Simulation summary

crystal, symmetry, functional, result
YNb3O6, Cm, DFT-r2SCAN, ρ 5.85 g/cm^3; energy relative to competing phases 212 meV/atom; cohesive energy (E_coh) 6.82 eV per atom
Co2PtCu2, P4/mmm, DFT-r2SCAN, ρ 12.05 g/cm^3; energy relative to competing phases 35 meV/atom; cohesive energy (E_coh) 4.67 eV per atom; total DOS at the Fermi energy 0.56 per eV per atom
Sr3Ca5Mn8O24, Pm, DFT-r2SCAN, magnetic moment per atom 0.0 μB per atom
MnZrSe3, P21/m, r2SCAN+rVV10, ρ 5.49 g/cm^3; energy relative to competing phases 9 meV/atom; cohesive energy (E_coh) 4.81 eV per atom